The Ar interstitial (Ar_i) in hexagonal WC in P-6m2 (Ar replaces C and the displaced C goes off-lattice (lowest-energy site), 6 W/9 C neighbours, vs. Ar gas) was studied in r²SCAN (remark: not checked against measurements; the small cell strains the interstitial, raising its energy), where its solution energy without ZPE correction equals 16.60 eV and its ZPE-corrected solution energy equals 16.66 eV.

Within RPBE on r²SCAN geometries, Hf-site Al (AlHf) in hexagonal HfB2 in P6/mmm (remark: not checked against measurements; may not be converged with the cell's size) is found to have a dissolution energy of Al with elemental bulk Al and Hf as reference states of 3.39 eV.

Within RPBE on r²SCAN geometries, the Pd interstitial (Pd_i) in orthorhombic Mo2C in Pbcn (remark: not checked against measurements) is found to have an E_sol(Pd) vs. bulk Pd of 5.29 eV.

Within r²SCAN, Ta on W's site in W2C in P-31m (remark: not checked against measurements) is found to have a dissolution energy of Ta with elemental bulk Ta and W as reference states of -1.18 eV.

F bound to the Ti vacancy in hexagonal Ti5Si3 in P63/mcm (F at V_Ti, lowest-energy of the inequivalent Ti sites, CN = 5 Ti, E_f of V_Ti included, μ_F from HF releasing H2, μ_Ti from pure Ti) was studied in RPBE on rescaled r²SCAN geometries (remark: not checked against measurements; a site further from the vacancy may bind it more), where its solution energy without ZPE correction equals 1.97 eV and its dissolution energy with r2SCAN zero-point correction equals 1.91 eV.

Si-site Mg (MgSi) in orthorhombic ZrSi2 in Cmcm (lowest-energy inequivalent site) was studied in optB86b-vdW on r²SCAN geometries (remark: not checked against measurements), where its dissolution energy of Mg with elemental bulk Mg and Si as reference states equals 0.61 eV.

Within HSE06 on r²SCAN geometries, Ag_i in amorphous Si3N4 (net charge +2, Fermi energy at midgap, cell average over ground-state sites) (remark: not checked against measurements; a learned potential made the glass; charge or spin leaves the guest in some cells; the guest binds to a flaw of the glass in some cells) is found to have a dissolution energy with respect to a free Ag atom of 1.11 eV.

The Na interstitial (Na_i) in tetragonal Ta4N3 in I4/mmm (ordered-vacancy NaCl-type structure) was studied in RPBE on r²SCAN geometries (remark: not checked against measurements), where its E_sol(Na) vs. bulk Na equals 8.72 eV.